First-principles data

## RuAl(110) (clean surface), surface Al atom (bonded to 6 Ru and 3 Al, and to 2 C and Cr of the adsorbate; 0.1 Å below the adsorbate-free surface's top heavy atom) beside reacted Cr(CO)6 (split into C5CrO5 (on Al and Ru) and CO (on Al and Ru)), coverage 1.00 per nm²
r2SCAN ΔSCF on r2SCAN+rVV10 geometries results
remark: its lab check passed, but had no case like this; its calibration, in a metal, may not carry over; other products may be lower
core-level Al 2p3/2 binding energy (from the Fermi level, calibrated to one measured line): 72.29 eV

## fluorinated α-Al2O3(0001), with 5.1 terminal F and 5.1 bridging F per nm², surface Al atom (bonded to 2 F and 2 O; 1.6 Å below the surface's top heavy atom; one of 7 alike)
PBEsol ΔSCF on r2SCAN+rVV10 geometries results
remark: its lab check passed, but had no case like this; its calibration, in a metal, may not carry over
core-level Al 2p3/2 binding energy (from the vacuum level, calibrated to one measured line): 82.52 eV